When CS2 (Pa-3, no. 205) (-0.8% biaxial strain in the (001) plane) is calculated with SevenNet-l3i5+D3(BJ) (machine-learned potential), the V/N is 26 Å³ per atom. We ran revTPSS on NiTa2Si2 (P4/mbm, no. 127) and found that its V/N is 14 Å³ per atom. We ran r2SCAN on Au2Co2TeO6 (C2/m) and found that its V/N is 14 Å³ per atom. When CH4N2Se (P4/nmm, no. 129) (at 1 GPa) is calculated with MACE-MPA-0+D3(BJ) (machine-learned potential) (remark: doubtful: it relaxed to a cell whose proportions differ from the given one's by over 8%), the V/N is 11 Å³ per atom.